Simulation summary

Calculations on a Zn atom (bonded to 4 O; 2.89 Å from the defect) at an O vacancy holding one H (charge +1; as H on metal; the missing O was bonded to 3 Zn; nearest metals Zn at 1.7 Å, Zn at 1.8 Å, Zn at 2.7 Å, Zn at 2.9 Å and Zn at 3.2 Å) in amorphous In-Zn mixed oxide with a molar In-to-Zn ratio of 1:2 with DFT (r2SCAN) (remark: such values missed their lab check; a learned potential made the glass; the sign means little, as η is near 1) yield a ⁶⁷Zn NMR quadrupolar coupling parameter C_Q of -22.7 MHz and a quadrupolar asymmetry parameter η_Q of 0.92.
With HSE06 on r²SCAN geometries, we obtain for a Zn atom (bonded to 4 O; 3.95 Å from the defect) at an O vacancy (charge 0; the missing O was bonded to 1 In and 3 Zn; nearest metals Zn at 1.3 Å, Zn at 1.5 Å, Zn at 2.1 Å, In at 2.6 Å and In at 3.4 Å) in amorphous In-Zn mixed oxide with a molar In-to-Zn ratio of 1:5 (remark: such values missed their lab check; a learned potential made the glass; includes a lasting rearrangement of the glass) a ⁶⁷Zn NMR quadrupolar coupling parameter C_Q of 24.6 MHz.
With DFT (r2SCAN), we obtain for a Zn atom (bonded to 4 O; 3.73 Å from the defect) at an O vacancy holding one H (charge +1; as H on metal; the missing O was bonded to 1 Ga and 3 Zn; nearest metals Zn at 1.9 Å, Zn at 1.9 Å, Ga at 2.0 Å, Zn at 2.4 Å and Zn at 3.7 Å) in amorphous Ga-Zn mixed oxide with a molar Ga-to-Zn ratio of 1:1 (remark: such values missed their lab check; a learned potential made the glass) a ⁶⁷Zn NMR quadrupolar coupling parameter C_Q of -10.9 MHz and a quadrupolar asymmetry parameter η_Q of 0.15.
With LAK on r²SCAN geometries, we obtain for a Zn atom (bonded to 4 O; 3.96 Å from the defect) (the higher in coupling of 2 such) at an O vacancy (charge +2; the missing O was bonded to 1 Ga and 3 Zn; nearest metals Zn at 2.3 Å, Zn at 2.4 Å, Zn at 2.5 Å, Ga at 3.1 Å and Zn at 3.4 Å) in amorphous Ga-Zn mixed oxide with a molar Ga-to-Zn ratio of 1:5 (remark: such values missed their lab check; a learned potential made the glass; includes a lasting rearrangement of the glass) a ⁶⁷Zn NMR quadrupolar coupling parameter C_Q of 31.1 MHz.
With DFT (r2SCAN), we obtain for a Zn atom (bonded to 4 O; 2.56 Å from the defect) at interstitial H (charge -1; as a hydroxyl; nearest metals Ga at 2.3 Å, Zn at 2.3 Å, Zn at 2.6 Å, Zn at 2.7 Å and Zn at 2.8 Å) in amorphous InGaZnO_x (In/Ga/Zn molar ratio 1/3/6) (remark: such values missed their lab check; a learned potential made the glass; metals trap two of the electrons, and in HSE06 such forms are almost never as stable as charge +1) a ⁶⁷Zn NMR quadrupolar coupling parameter C_Q of -20.2 MHz and a quadrupolar asymmetry parameter η_Q of 0.84.
Calculations on a Zn atom (bonded to 4 O; 3.38 Å from the defect) at interstitial H (charge -1; as H on metal; nearest metals Ga at 1.6 Å, Zn at 2.9 Å, Zn at 3.1 Å, Ga at 3.2 Å and Zn at 3.4 Å) in amorphous Ga-Zn mixed oxide with a molar Ga-to-Zn ratio of 1:2 with LAK on r²SCAN geometries (remark: such values missed their lab check; a learned potential made the glass; usually not the lowest form at this charge) yield a ⁶⁷Zn NMR quadrupolar coupling parameter C_Q of 12.7 MHz.